Calculated properties

Q: What does SevenNet-l3i5 (machine-learned potential) give for N substituting for O (site 3 of 3) in GeSn3O8 in Immm (1 in 16)?
A: The substitution energy E_sub is 4.59 eV.

Q: What does GGA-PBEsol give for B substituting for C in 2H-SiC in P63mc (1 in 18)?
A: The substitution energy E_sub is 2.18 eV.